With r2SCAN with semicore states, we obtain for an O atom (bonded to 2 In and 2 Zn at 1.89 to 2.19 Å) in amorphous InGaZnO4 of low density (5.53 g/cm³) (defect-free, quenched sample 4) (remark: such values missed their lab check; a learned potential made the glass) a ¹⁷O quadrupole coupling C_Q (eQV_zz/h) of -1.57 MHz.